Simulation summary

compound	space group	method	E_form [eV atom⁻¹]	measured
Nb2O5	P4_2/m	BEEF-vdW	-2.58	Nb2O5 (phase not stated): formation enthalpy = -1901 kJ/mol (298 K)